Computed values

At the optB86b-vdW level, In3Pt2 (P-3m1, no. 164) shows a DOS within ~0.2 eV of EF of 0.260 states/eV per atom.
At the PET-OMat-S (machine-learned potential) level, AuZnNi8Sc2 (P-4m2, no. 115) shows an atomic volume of 13.0 Å3/atom.
According to rev-vdW-DF2, TiPo (P63/mmc, no. 194) (remark: doubtful: the average over energy may be far from the value at the Fermi level itself, and can even change the other way) has a DOS within ~0.2 eV of EF of 1.033 states/eV per atom.
At the r²SCAN level, α-niobium dioxide (I41/a, no. 88) (ε_biax = +1% in the (001) plane, all other strains zero) shows a lowest optical-branch frequency at the BZ center (negative for an imaginary mode) of 75.66 1/cm.
At the AM05 level, PbTiO3 (Amm2) shows a hole effective mass mh* harmonically averaged over directions of 0.445 m₀.
At the PBEsol level, RhCoW2 (P1, no. 1) (ordered P1 structure with 67% unlike-atom pairs) shows a DOS within ~0.4 eV of EF of 0.816 states/eV per atom.
According to PBEsol+D3(BJ), Bi6O8Te (R-3) (remark: doubtful: it includes the strain energy of another functional's geometry) has an E_form of -1.06 eV per atom.
At the HSE06+D3 level, C3H9ClPb (P21/m, no. 11) (under an applied pressure of 4 GPa) shows an a of 5.811 Å, a unit-cell parameter b of 7.414 Å, a cell parameter along the c axis of 6.060 Å, a ρ_calc of 3.666 g/cm3 and an avg. NN distance rNN of 1.265 Å.
According to PET-MAD-S 1.6 (machine-learned potential), ZnCuAgSiTe4 (I-4, no. 82) has a Hill-averaged shear modulus GH of 19.71 GPa, a VRH Young's modulus of 52.24 GPa, a C11 of 64.85 GPa, a C12 of 41.55 GPa, a C13 of 42.19 GPa and a C33 of 67.47 GPa.
At the HSE06 level, Ca4TeSF4 (Cmmm) shows a calculated band gap of 3.29 eV.
At the r²SCAN level, PbSn4Se5 (C2/m) (+2.4% biaxial strain in the (001) plane) shows a d_max from Pb to its first coordination shell of 3.117 Å and a strain along the (001) plane normal of -1.609 %.
According to PBEsol, Ti3Mo5 (P4/mmm) (+2.4% biaxial strain in the (110) plane) has a DOS within ~0.2 eV of EF of 1.043 states/eV per atom and an average in-plane normal stress (+ tensile, − compressive) of 5.584 GPa.